| Formula | Space group | Case | Theory | Remark | Result |
|---|---|---|---|---|---|
| GaAs | - | (Ga_As–Si_As) defect complex, charge -1, Cs symmetry, local vibrational mode: the 2nd highest of 3 | PBEsol at r2SCAN's lattice | the structure may be metastable in r2SCAN | harmonic wavenumber (64-site cell, one k-point) 361 cm-1 |
| reaction N2H4* → 2 NH2* on Ru(0001) precovered with 1.3 dmpd per nm² | - | 1.59 nm² cell, dmpd: 2,4-dimethylpentadienyl | harmonic transition-state theory on optB88-vdW//rev-vdW-DF2 | the same calculation in rev-vdW-DF2 missed its lab check on clean surfaces' barriers; any barrier to entering the layer is left out | log10 of the reaction probability per collision from the gas (300 °C, if the layer doesn't block it) 0.0 |
| P on Si's site with added H near the interface of HfO2/SiO2 on Si(001) | - | 3.1 Å beneath the top (001) surface of Si in contact with SiO2, interface 1 | HISS | one site in one model; the passivant doesn't stay bonded at the defect; the same calculation in HSE06 missed its lab check | transition level above valence band of Si (+2/0) 0.30 eV |
| Nb_3 on clean distorted-cubic TaN(100) | - | minimum-energy configuration found, non-reacted with the surface | GGA-PBEsol | the same calculation in r2SCAN+rVV10 missed its lab check; rests on an intact structure that is metastable against reacting with the surface; the program warned about an electronic state; a soft, vacancy-free slab, unlike the real crystal | binding energy per atom against free atoms (positive if bound) 6.20 eV |
| vacancy-compensated Ba-doped Pca2₁ Hf0.5Zr0.5O2, Ba on 6.25% of cation sites and vacancies on 3.12% of O sites | - | (001) film, in-plane biaxial strain 0%, a single quasi-random Hf15Zr15Ba2O62 configuration, best (lowest) unconstrained path found for reversing P in 32 f.u. | r2SCAN+rVV10 | not checked against measurements | switching barrier 24.1 meV per formula unit |
| zinc-blende InP | F-43m | Bi on In's site, in its lowest form at each charge | DD-r2SCAN | - | isotropic principal value of the elastic dipole (positive if it expands the crystal) (charge +1, Fermi level at the valence band top) 5.8 eV |
| HfO2 | Pca2_1 | (La_Hf–Ta_Hf) defect complex, charge -3, spin 1/2, about C1 symmetry, nucleus: O with 1 Ta at 2.05 Å, 2 Hf at 2.07 Å and 1 La at 2.57 Å, 2.05 Å from the atom with the most spin | r2SCAN on HSE06 geometries | the electron may be partly the host's own | net spin on the atom (in its Voronoi cell) 0.049 electrons |
| corundum (Al2O3) | - | (Hf_Al–O_i) defect complex, lowest formation energy configuration for each q | HSE06 | not checked against measurements | relaxation volume (charge -1, Fermi level at the valence band top) 18.3 Å³; relaxation volume (charge -1, Fermi level at the conduction band bottom) 10.0 Å³; slope of the formation energy with tensile biaxial strain in the (001) plane (charge -1, Fermi level at the valence band top) -565 meV/%; slope of the formation energy with tensile strain under uniaxial stress along [100] (charge -1, Fermi level at the valence band top, minimum over orientations) -250 meV/%; slope of the formation energy with tensile strain under uniaxial stress along [100] (charge -1, Fermi level at the valence band top, maximum over orientations) -165 meV/% |
| amorphous ZrO2 on an amorphous Al2O3 substrate | - | O atom (bonded to 3 Zr at 2.06 to 2.29 Å; 3.2 Å from the defect's centre; 5.8 Å into the amorphous ZrO2 from the other interface) at an O vacancy (charge +1; spin moment 1 μB; 5.7 Å into the amorphous ZrO2 from the interface) in a stack | PBEsol ΔSCF on HSE06 geometries | atoms' shifts narrowly missed their lab check; one small model of the interface | initial-state part of the O 1s shift (relative to the same atom without the defect) 0.14 eV; final-state (screening) part of the O 1s shift (relative to the same atom without the defect) -0.05 eV |
| TiN(111)–orthorhombic Hf0.5Zr0.5O2–TiN(111) sandwich structure with its oxygen content raised by 5.6 atoms/nm² | - | N atom (bonded to 5 Ti at 1.96 to 2.11 Å; 2.2 Å from the defect's centre; 1.1 Å into the electrode from the electrode's outer plane that the polarization points towards) at a Ti vacancy (2.3 Å into the electrode from the electrode's outer plane that the polarization points towards) in a stack | r²SCAN | one small model of the interface; the oxide has a head-to-head domain wall | Bader charge of N (ground state) -1.72 e |
| the aqueous oxidation of the Si-Ge bond of Si(GeH3)(OH)2-GeH3 (a cluster model of SiGe) by H2O2 | - | 4 further explicit waters, etchant at 1 mol/L, multistep oxidation | PBE0-D3(BJ)/SMD//B3LYP-D4 | this method missed its lab check | Gibbs energy of the reactant complex relative to the separated reactants (25 °C) 8.2 kJ/mol; Gibbs energy of the first transition state relative to the separated reactants (Si-O forms and H transfer, 25 °C) 64.1 kJ/mol; Gibbs energy of the intermediate relative to the separated reactants (adduct, 25 °C) 60.0 kJ/mol; Gibbs energy of the second transition state relative to the separated reactants (Ge-O forms, Si-Ge breaks, O-O breaks and 2 H transfers, 25 °C) 64.8 kJ/mol; Gibbs energy of the product complex relative to the separated reactants (25 °C) -439.2 kJ/mol |
| wurtzite CdSe | P63mc | Te on Se's site | DD-RSH-CAM | - | distance from the Te atom to its nearest neighbour, Se (charge +2) 2.60 Å; displacement of the Te atom from the lattice site (charge +2) 0.78 Å |